First-principles data

When orthorhombic Eu<sub>2</sub>OI<sub>2</sub> (No. 72) is calculated with PBE+U, the largest spin moment on one atom is 6.740 μB.